DFT results

RuHf$_{6}$S [#2] / PBEsol / electronic DOS in a window of about ±0.4 eV centered on the Fermi energy 0.657 states/eV per atom
Ga2SSeTe [Cm], (010)-oriented surface, 7.8 Å film / PBEsol / VBM depth below vacuum 5.57 eV
ReFeP, (010) film, about 8 Å thick, with Cr for the outermost Fe / r2SCAN (remark: doubtful) / workfunction 4.42 eV
PtSnHfSe$_{6}$ [#146] / HISS / electron effective mass 1.10 mₑ